[DFT-r2SCAN] amorphous InGaZnO4 with a low mass density of 5.24 g cm⁻³, H atom (of a hydroxyl; nearest O at 1.006 and 1.62 Å; its O has In at 2.12 Å (which has 4 O), In at 2.41 Å (6 O), In at 2.58 Å (5 O)) at an O vacancy holding two H (charge +2; as one H on metal and a hydroxyl; the missing O was bonded to 2 Ga and 1 Zn; nearest metals Ga at 1.9 Å, Ga at 1.9 Å, Zn at 2.6 Å, In at 3.6 Å and Ga at 3.8 Å) (remark: such values missed their lab check, which had only other elements; a learned potential made the glass): quadrupolar coupling C_Q(²H) = 0.180 MHz, quadrupolar asymmetry = 0.02